DFT results

## ordered PtS$_{0.6}$SeTe$_{0.4}$ (space group #156), external pressure of 2 GPa
HSE06+D3(BJ) results
N(E) within ~0.4 eV of E$_{F}$: 0.199 states/eV per atom

## Ga$_{2}$In$_{4}$P$_{3}$Sb$_{3}$ (space group #25)
GGA-PBEsol results
bulk modulus B$_{0}$: 56 GPa

## Al$_{3}$Mn$_{4}$Si (space group #123), biaxially strained by +2.25% in the (001) plane, cell otherwise fixed
PBEsol+DMFT results
maximum dynamically screened moment of a d shell in the paramagnetic state: 2.240 μB
largest instantaneous d-shell magnetic moment: 2.745 μB

## Ga$_{5}$In$_{2}$N$_{7}$ (space group #160)
GGA-PBEsol results
θ$_{D}$ from the mean sound velocity: 507.3 K

## Zn$_{2}$RuY (space group #139)
GGA-PBEsol results
θ$_{D}$ from the mean sound velocity: 272.1 K

## PtRbO$_{6}$Br (space group #149)
GGA-PBEsol results
electron band mass: 2.13 m₀

## PtRuMoTa (space group #47)
r²SCAN results
N(E) within ~0.2 eV of E$_{F}$: 0.692 states/eV per atom
average v$_{F}$: 5.923 10⁵ m/s
direction-averaged Drude plasma frequency: 7.008 eV
product of resistivity and electron mean free path, averaged over directions: 6.800 10⁻¹⁶ Ω m²

## orthorhombic PbBr$_{2}$, external pressure of 2 GPa
PET-OMAD-S (machine-learned potential) results
Voigt–Reuss–Hill shear modulus: 10.03 GPa
Young's modulus E in the Hill approximation: 27.49 GPa
ν (Hill average): 0.371
v$_{L}$ (polycrystal): 2.587 km/s
aggregate shear-wave velocity V$_{S}$: 1.172 km/s
θ$_{D}$ from the mean sound velocity: 129.8 K

## CoCu$_{3}$ (space group #47)
HSE results
theoretical energy gap: 0.0 eV

## HfZn$_{2}$SiO$_{6}$ (space group #146)
r²SCAN results
calculated density: 7.230 g/cm3
mean distance to the closest neighbouring atom: 1.859 angstrom
lattice parameter along the a axis: 5.054 angstrom
lattice parameter c: 13.49 angstrom
average distance from the Hf site to its 6 nearest neighbors: 2.083 angstrom

## AlAgCo$_{2}$ (space group #156), under uniaxial strain of +1% in the [1$\bar{1}$00] direction
GGA-PBEsol results
N(E) within ~0.2 eV of E$_{F}$: 0.797 states/eV per atom
average v$_{F}$: 2.914 10⁵ m/s
spin polarisation of the electronic states near the Fermi level: -47.58 %
maximum local spin moment: 1.833 μB
E(ε) − E(0): 0.487 meV per atom
tension-positive uniaxial stress: 1.404 GPa

## Hf3ZrTa4N4 (space group I4mm)
BEEF-vdW results
V/N: 14 Å3/atom

## Al$_{4}$Ti$_{2}$Lu (space group #139)
r²SCAN+SOC results
V/N: 18 Å3/atom

## MoWTaTi (space group #6)
PET-OMat-S (machine-learned potential) results
formation energy per atom: -0.1 eV per atom

## Cs5AuCl4 (space group I4/mmm)
GGA-PBEsol results
theoretical smallest direct gap: 2.539 eV

## Al$_{2}$InNAs$_{2}$ (space group #119), ε$_{biax}$ = +1% in the (001) plane
TPSSh results
theoretical energy gap: 0.3 eV

## ZrNa$_{2}$Cs$_{2}$S$_{3}$Se (space group #1)
GGA-PBEsol results
softest optical mode frequency at q = 0 (negative if unstable): 32.17 cm-1
average electronic part of the relative permittivity: 3.275
long-wavelength refractive index n$_{∞}$ averaged over polarisation directions: 1.810

## SnCu$_{2}$La$_{2}$ (space group #71)
PET-OMat-S (machine-learned potential) results
formation energy per atom: -0.4 eV per atom

## Co$_{2}$CaO$_{6}$ (space group #162)
TM results
net spin moment: 0.4 μB per atom

## ordered Cd$_{0.75}$Hg$_{0.25}$Se$_{0.5}$S$_{0.25}$Te$_{0.25}$ (space group #8)
GGA-PBEsol results
aggregate shear-wave velocity V$_{S}$: 1.525 km/s
θ$_{D}$ from the mean sound velocity: 166.9 K

## ordered AlP$_{0.5}$As$_{0.25}$Sb$_{0.25}$ (space group #25)
HISS results
V/N: 23 Å3/atom

## Zn$_{6}$NbZr (space group #123)
PET-OMat-S (machine-learned potential) results
formation energy per atom: -0.2 eV per atom

## MoNb5N6 (space group P-62m)
rMS-RPBEl results
N(E) within ~0.4 eV of E$_{F}$: 0.209 states/eV per atom

## Sc2N (space group P63mc)
GGA-PBEsol results
remark: without LO-TO splitting
highest-frequency Γ mode without LO–TO splitting: 473 cm-1

## GaIn$_{2}$Zr (space group #139)
PET-OMat-S (machine-learned potential) results
remark: without LO-TO splitting
highest-frequency Γ mode without LO–TO splitting: 183 cm-1

## ordered RbIn$_{2}$I$_{0.5}$Cl$_{0.5}$Br$_{2}$ (space group #65)
GGA-PBEsol results
average electronic part of the relative permittivity: 4.964
long-wavelength refractive index n$_{∞}$ averaged over polarisation directions: 2.228

## ZnPtBa (space group #194), under uniaxial strain of -1% in the [11$\bar{2}$0] direction
PET-OMat-S (machine-learned potential) results
V/N: 27 Å3/atom

## ZrLaSi (space group #129)
optB86b-vdW results
formation energy per atom: -0.6 eV per atom

## Ru$_{2}$MnTa (space group #123)
r²SCAN results
N(E) within ~0.4 eV of E$_{F}$: 0.487 states/eV per atom
spin polarisation of the electronic states near the Fermi level: 64.74 %
maximum local spin moment: 3.778 μB

## In2AlPSb2 (space group Imm2)
B3LYP results
V/N: 31 Å3/atom

## Co2GaAl (space group P4/mmm)
r²SCAN results
theoretical energy gap: 0.0 eV

## Zr$_{2}$O (space group #136)
r²SCAN results
lattice parameter along the a axis: 5.405 angstrom
lattice parameter c: 3.293 angstrom
calculated density: 6.852 g/cm3
mean distance to the closest neighbouring atom: 2.209 angstrom